At the PBE level, W₃VSe₈ (P3m1, #156) (remark: doubtful: it includes the strain energy of another functional's geometry) shows an enthalpy of formation of -0.57 eV atom⁻¹. At the SevenNet-l3i5 (machine-learned potential) level, SnSi11 (P3m1) shows an enthalpy of formation of 0.07 eV atom⁻¹.